DFT results

DFT (PBE) gives Ti<sub>2</sub>Cr<sub>2</sub>AlN<sub>3</sub> [P6<sub>3</sub>mc, No. 186] (-4.5% (0001) biaxial strain) a volume of 10.2 Å³/atom.